First-principles data

* wurtzite AlN, complex formed by a hafnium-on-aluminum substitution and a sulfur-on-nitrogen substitution, charge 0, spin 1, about C3v symmetry, nucleus: Al with 4 N at 1.86 to 1.96 Å, 2.78 Å from the atom with the most spin, mean of 3 alike: r2SCAN on HSE06 geometries (remark: the isotropic part lacks core polarization) isotropic hyperfine parameter a for ²⁷Al 5.33 MHz, ²⁷Al anisotropic hyperfine constant b (A∥ = a + 2b) 0.38 MHz